{"formula": "monoclinic CaPtAs2", "sg": "P2/m, monoclinic", "xc": "r2SCAN meta-GGA", "average imaginary part of the interband relative permittivity (800–2500 nm)": 7.7}
{"formula": "trigonal RbNaZn2Sb2", "sg": "P-3m1, trigonal", "xc": "r2SCAN+rVV10 shifted to the HSE06 gap", "refractive index at 589 nm (E ⊥ c)": 3.79, "refractive index at 589 nm for light polarized along c": 2.95}